compound, method, remark, shortest bond from adsorbate Ti to surface N [Å], shortest bond from adsorbate Ti to surface Ti [Å], shortest bond from adsorbate N to surface Ti [Å], Ti-Br bond length within the adsorbate [Å], Br-H bond length within the adsorbate [Å], Ti-N bond length within the adsorbate [Å]
Ti(HBr)(NH2) adsorbed on N/Ti-terminated TiN(100), rev-vdW-DF2, "some starts fell apart, so it may be short-lived", 1.90, 2.84, 2.22, 2.50, 1.69, 2.02